DFT results

| Formula | Space group | Case | Functional | Remark | E_form [eV] |
|---|---|---|---|---|---|
| TaNb14Rh | P4/mmm | neutral missing Nb atom (site 2 of 5), pure-element reservoirs, 32-atom supercell | hybrid DFT (HSE06) | doubtful: it includes the strain energy of another functional's geometry | 2.20 |
| PdAu6Cu | P4/mmm | neutral Cu interstitial, pure-element reservoirs, 32-atom supercell | DFT (PBEsol) | - | 2.41 |
| Ac2CoCuO6 | C2/m | neutral missing Co atom, pure-element reservoirs, 40-atom supercell | DFT (r2SCAN) | - | 4.54 |
| Au14ZnIn | P4/mmm | neutral B at an interstitial site, pure-element reservoirs, 32-atom supercell | DFT (r2SCAN) | - | 1.86 |